Computed values

We ran PET-OMAD-S+D3(BJ) (machine-learned potential) on In<sub>2</sub>GaP<sub>2</sub>As [C2, no. 5] and found that its bulk elastic modulus is 69 GPa. When ZnSc<sub>2</sub>ZrN<sub>4</sub> [I-4, no. 82] is calculated with PET-MAD-S 1.6 (machine-learned potential), the bulk elastic modulus is 141 GPa. We ran DFT-PBEsol on Cu<sub>2</sub>MgSnS<sub>2</sub>Se<sub>2</sub> [C2, no. 5] and found that its bulk elastic modulus is 67 GPa. We ran vdW-DF3-opt1 on LiTlO [R-3m, no. 166] and found that its bulk elastic modulus is 36 GPa. We ran DFT-PBEsol on TaZrN [P4/nmm, no. 129] and found that its bulk elastic modulus is 207 GPa. When Ba4Cu3Au [P-6m2] is calculated with DFT-PBEsol, the bulk elastic modulus is 19 GPa. When Ga<sub>4</sub>AlP<sub>2</sub>Bi<sub>3</sub> [R3m, no. 160] is calculated with SevenNet-0 (machine-learned potential), the bulk elastic modulus is 41 GPa. We ran DFT-PBEsol on Mg<sub>3</sub>Ir<sub>2</sub>Ag [P4/mmm, no. 123] and found that its bulk elastic modulus is 118 GPa. We ran DFT-PBEsol on HfZrTiN<sub>2</sub> [R3m, no. 160] and found that its bulk elastic modulus is 210 GPa. When CuAu-type copper indium diselenide is calculated with DFT-r2SCAN, the bulk elastic modulus is 61 GPa. Experimentally, CuInSe2 (chalcopyrite, I-42d) has a bulk modulus of 53.6 GPa. We ran PET-OMat-S+D3(BJ) (machine-learned potential) on AgPbP [R3m] and found that its bulk elastic modulus is 38 GPa. We ran PET-OMAD-S (machine-learned potential) on ZrSnS<sub>2</sub>Se<sub>2</sub> [Imm2, no. 44] and found that its bulk elastic modulus is 37 GPa. When Ti<sub>4</sub>RuAg [P4/mmm, no. 123] is calculated with DFT-HSE06, the bulk elastic modulus is 141 GPa. We ran DFT-PBEsol on TiRhAl<sub>5</sub> [P4/mmm, no. 123] and found that its bulk elastic modulus is 122 GPa. We ran DFT-r2SCAN on GaAl<sub>3</sub>N<sub>4</sub> [Cm, no. 8] and found that its bulk elastic modulus is 209 GPa. We ran DFT-PBEsol on Rb<sub>4</sub>SSe [P4/mmm, no. 123] and found that its bulk elastic modulus is 17 GPa. When YScIn<sub>2</sub>N<sub>4</sub> [Cm, no. 8] is calculated with PET-OMAD-S (machine-learned potential), the bulk elastic modulus is 171 GPa. When MoW<sub>5</sub>Co<sub>2</sub> [P-4m2, no. 115] is calculated with DFT-PBEsol, the bulk elastic modulus is 296 GPa. We ran optB88-vdW on Al<sub>2</sub>TeSBr<sub>2</sub> [P-1, no. 2] and found that its bulk elastic modulus is 15 GPa. We ran SevenNet-0 (machine-learned potential) on Zn<sub>2</sub>ZrO<sub>4</sub> [Imma, no. 74] and found that its bulk elastic modulus is 138 GPa. We ran DFT-PBEsol on Nb<sub>2</sub>RuCu [Cmmm, no. 65] and found that its bulk elastic modulus is 218 GPa. We ran DFT-PBEsol on HfAgCuIn [F-43m, no. 216] and found that its bulk elastic modulus is 130 GPa. When AuAg3In2 [Pm] is calculated with SevenNet-l3i5 (machine-learned potential), the bulk elastic modulus is 69 GPa. When InAlBSb3 [Cm] is calculated with DFT-PBEsol, the bulk elastic modulus is 60 GPa.